Simulation summary

Ni6AgSb (P-6m2) was studied in SevenNet-l3i5 (machine-learned potential) (remark: without LO-TO splitting), where its highest-frequency Γ mode without LO–TO splitting equals 258 1/cm.
MgLuNi2P2 (P-3m1) was studied in SevenNet-l3i5 (machine-learned potential) (remark: without LO-TO splitting), where its highest-frequency Γ mode without LO–TO splitting equals 370 1/cm.